{"formula": "ZrNi2Si2", "sg": "I4/mmm", "case": "substitutional Cd on the Zr site, on 1 of 5 sublattice sites", "xc": "LDA", "density of states within about 0.4 eV of the Fermi level [states/eV per atom]": 0.546}
{"formula": "(010) NbFeGe surface", "sg": "Pnma", "case": "7.6 Å thick", "xc": "PET-OMat-S (machine-learned potential)", "surface energy [J/m2]": 2.13}
{"formula": "CdZn5Te6", "sg": "R3", "case": "neutral Te vacancy (site 3 of 4), 24 atoms per supercell", "xc": "r2SCAN-L", "calculated widest gap near the Fermi level [eV]": 1.592, "calculated gap between filled and empty levels [eV]": 1.592}
{"formula": "ZrIrSn", "sg": "P-62c", "case": "substitutional Cd on the Sn site, on 1 of 12 sublattice sites", "xc": "optB88-vdW", "density of states within about 0.4 eV of the Fermi level [states/eV per atom]": 0.425}
{"formula": "Ca3Ag2Zn", "sg": "P4/mmm", "case": "(110) surface, 7.7 Å film", "xc": "r²SCAN", "surface energy [J/m2]": 0.69}
{"formula": "Mg2NbRh4In", "sg": "P4/mmm", "case": "neutral In-on-Nb antisite, vs. pure elements, 32 atoms/cell", "xc": "GGA-PBEsol", "formation energy [eV]": -0.07}
{"formula": "CaZn2GaAl", "case": "(100) film, about 10 Å thick ({100} on the underlying tetragonal axes)", "xc": "HSE", "work function [eV]": 3.97}
{"formula": "Mn2FeNi", "sg": "I-4m2", "xc": "GGA-PBEsol", "remark": "doubtful", "lattice constant a [Å]": 3.499, "lattice constant c [Å]": 7.001, "density [g/cm³]": 8.697, "mean distance to the nearest neighbour [Å]": 2.474, "shortest distance between two atoms [Å]": 2.474}
{"formula": "Sb2SSeTe", "sg": "C2/m", "case": "nanosheet, 1 monolayer", "xc": "HISS", "ionization potential [eV]": 5.56}
{"formula": "Mn2Pd6Ag", "sg": "C2/m", "case": "(100) surface, 4.1 Å film", "xc": "r²SCAN", "remark": "not the ground state", "surface energy [J/m2]": 1.71}
{"formula": "rutile titanium dioxide", "sg": "P42/mnm", "xc": "HSE", "calculated band gap [eV]": 3.36, "observed": "band gap 3.1 eV (rutile)"}
{"formula": "SiO2 (silica)", "sg": "P21", "xc": "GGA-PBEsol", "lattice constant a [Å]": 4.995, "lattice constant b [Å]": 8.334, "lattice constant c [Å]": 5.073}
{"formula": "(110) ordered LaGa0.8Al0.2 surface", "sg": "P4/mmm", "case": "10.5 Å thick", "xc": "r²SCAN", "surface energy [J/m2]": 0.89}
{"formula": "(010) Ti2VSi3 surface", "sg": "Amm2", "case": "5.6 Å thick", "xc": "HSE", "remark": "doubtful: it includes the strain energy of another functional's geometry", "surface energy [J/m2]": 2.25}
{"formula": "LiPbTeF", "sg": "P4/nmm", "xc": "PET-MAD-S 1.6 (machine-learned potential)", "volume [Å³/atom]": 22.1}
{"formula": "Cd4Hg3ZnS8", "sg": "Pm", "case": "neutral S vacancy (site 7 of 8), vs. pure elements, 32 atoms/cell", "xc": "MACE-MPA-0 (machine-learned potential)", "formation energy [eV]": 2.55}
{"formula": "CrSeI", "sg": "P21/m", "case": "nanosheet, 2 ML", "xc": "rVV10", "cleavage energy [J/m2]": 0.34}
{"formula": "RhGaSe3", "sg": "P21/m", "xc": "r2SCAN+D3(BJ)", "hole mass (harmonic mean over directions) [m_e]": 0.765}
{"formula": "LaRh2B2N", "sg": "I4/mmm", "case": "(100) surface, 7.7 Å film", "xc": "HSE", "calculated band gap [eV]": 0.00}
{"formula": "BaSrBiF2", "sg": "I4mm", "case": "(100) surface, 4.1 Å film", "xc": "LDA", "remark": "doubtful", "density of states within about 0.2 eV of the Fermi level [states/eV per atom]": 0.491}
{"formula": "cubic barium disilicide", "case": "substitutional As on the Si site, on 1 of 16 sublattice sites", "xc": "r²SCAN", "lattice constant a [Å]": 6.765, "mean distance from the doped site to its 3 nearest neighbours [Å]": 2.601, "change in volume per atom [%]": 1.116}
{"formula": "K2SrCd2O4", "sg": "C2/m", "case": "substitutional Ba on the K site, on 1 of 6 sublattice sites", "xc": "GGA-PBEsol", "substitution energy [eV]": -1.76}
{"formula": "Ga4Al4PAs7", "sg": "R3", "case": "neutral Ga vacancy (site 1 of 2), vs. pure elements, 32 atoms/cell", "xc": "LDA", "remark": "doubtful: it includes the strain energy of another functional's geometry", "formation energy [eV]": 3.02}
{"formula": "Nb7Au", "sg": "P4/mmm", "case": "substitutional Ta on the Nb site (site 3 of 3), on 1 of 28 sublattice sites", "xc": "r²SCAN", "substitution energy [eV]": 0.02}